Simulation summary

## In5N2PSbAs [Cm]
hybrid DFT (HSE06) results
formation energy: 0.05 eV/atom

## CdZnTe2 [I-42d]
hybrid DFT (HSE06) results
remark: doubtful: it includes the strain energy of another functional's geometry
formation energy: -0.59 eV/atom

## HgPbSn2S3Se [Pm]
DFT-LDA results
formation energy: -0.39 eV/atom

## Zr4PdHg [P4/mmm]
hybrid DFT (HSE06) results
formation energy: -0.41 eV/atom

## Ti4IrRh [P4/mmm]
DFT-LDA results
formation energy: -0.69 eV/atom

## ZnSiO3 [R3c]
RPA@r²SCAN results
formation energy: -2.35 eV/atom
observed: ZnSiO3 (phase not stated): formation enthalpy -306.95 kcal/mol (298 K)

## ScAsSSe3 [P1]
TM results
formation energy: -0.64 eV/atom

## Sc4HfZrIn2 [I4/mmm]
MACE-MPA-0 (machine-learned potential) results
formation energy: -0.23 eV/atom

## FeBiTe [P21/c]
DFT (PBEsol) results
formation energy: -0.08 eV/atom

## CuInGa4Se8 [P-42m]
DFT-LDA results
remark: doubtful: it includes the strain energy of another functional's geometry
formation energy: -0.50 eV/atom

## BiSb3Se4Te2 [Pm]
DFT-LDA results
formation energy: -0.21 eV/atom

## MgPd5Al4 [P4/mmm]
hybrid DFT (HSE06) results
remark: doubtful: it includes the strain energy of another functional's geometry
formation energy: -1.03 eV/atom